Calculated properties

* HCOOH* → HCO* + OH* over Mo(321) precovered with acetylacetonate at 1.8 nm⁻², 1.67 nm² cell, acac: acetylacetonate: harmonic transition-state theory on rev-vdW-DF2 (remark: this method missed its lab check on clean surfaces' barriers; the layer has a lower arrangement that the search missed; any barrier to entering the layer is left out) log10 γ (reaction probability per gas-phase collision with the surface, no blocking by the layer, 300 °C) 0.0
* reaction Ru(CH2CHCHCH2)(PhEt)* → Ru(CH2CHCHCH2)* + PhEt* on Ru(0001) precovered with 7.5 O per nm², 1.59 nm² cell, PhEt: ethylbenzene: harmonic transition-state theory on rev-vdW-DF2 (remark: this method missed its lab check on clean surfaces' barriers; the saddle is mainly another motion than the bond's breaking; may be too fast, as any rise to the separated fragments isn't counted) log10 γ (reaction probability per gas-phase collision with the surface, no blocking by the layer, 300 °C) 0.0
* the reaction CH3CH(CH3)OH* → CH3C(CH3)OH* + H* on Ir(111) precovered with 7.8 Cl per nm², 1.03 nm² cell: harmonic transition-state theory on RPBE//rev-vdW-DF2 (remark: the barrier may be too high, as the path starts above the reactants' lowest state; the search may have missed a lower arrangement of the layer; the barrier may be too low, as DFT didn't follow the whole path; any barrier to entering the layer is left out; may be too fast, as any rise to the separated fragments isn't counted) log10 γ (reaction probability per gas-phase collision with the surface, no blocking by the layer, 300 °C) -18.4
* the reaction AlH3(N(CH3)3)* → AlH2(N(CH3)3)* + H* on Rh(111) precovered with 2.5 Me-amd per nm², 1.57 nm² cell, Me-amd: N,N'-dimethylacetamidinate: harmonic transition-state theory on rev-vdW-DF2 (remark: this method missed its lab check on clean surfaces' barriers; may be too fast, as any rise to the separated fragments isn't counted) log10 γ (reaction probability per gas-phase collision with the surface, no blocking by the layer, 300 °C) 0.0